Q: What does harmonic transition-state theory on RPBE//rev-vdW-DF2 give for the reaction Al(CH3)Cl* → AlCl* + CH3* on Al-terminated Al3Ta(110) (remark: the saddle has no imaginary mode on a rigid slab)?
A: The log10 of the forward rate coefficient in s⁻¹ at 200 °C is 6.2, the log10 of the forward rate coefficient in s⁻¹ at 300 °C is 7.3, the log10 of the forward rate coefficient in s⁻¹ at 400 °C is 8.2 and the log10 of the backward rate constant in site⁻¹ s⁻¹ at 300 °C and unit coverages is 12.3.

Task: estimate the r²SCAN on r²SCAN+rVV10 geometries result for a Cl atom (in Cl3Hf; bonded to Hf, and to Sn of the surface; one of 2 alike) of the adsorbed product of the step HfCl4 → HfCl3* + Cl* on bare (110) surface of rutile SnO2 (coverage = 0.78/nm2) (remark: the product may have lower forms).
Answer: ground-state Bader charge of Cl -0.61 e, Bader charge on Cl in the core-hole state, including the charge of the hole 0.06 e, adsorbate's uptake of Bader electrons in response to core ionisation (overstates the charge transfer) 0.27 and range (max − min) of Cl 2p3/2 shifts over like atoms in the initial-state approximation 0.05 eV

Q: What does DFT (PBEsol) give for wurtzite GaN alloyed with In at 50% of the cation sites (fully relaxed, single Ga24In24N48 SQS, single domain) (remark: not checked against measurements; the gap is narrow, which makes responses unsure)?
A: The e33 is 1.01 C/m2, the e31 is -0.51 C/m2, the e15 is -0.36 C/m2 and the e31,f is -0.84 C/m2.

Q: What does r²SCAN on r²SCAN+rVV10 geometries give for an unsupported 4-cation-layer slab model of the rutile (P42/mnm) TiO2 (110) surface (2×1 slab, +2 O (as peroxide) per surface per 38 Å² cell) (remark: not checked against measurements)?
A: The surface energy σ (mean of both faces, relative to the crystal and free O2 at 0 K) is 1.45 J/m^2, the energy change on O2 uptake by the bare film to form peroxide, per oxygen atom added (negative if favored) is 1.016 eV and the abs(E_vac(top face) − E_vac(bottom face)) is 0.00 eV.